[RPBE] grain boundary diffusion of C along the Σ5 (210)[001] symmetric tilt grain boundary in fcc Au (remark: the same calculation in r2SCAN missed its lab check): E_seg relative to the most stable bulk Au site (negative = bound) = -0.59 eV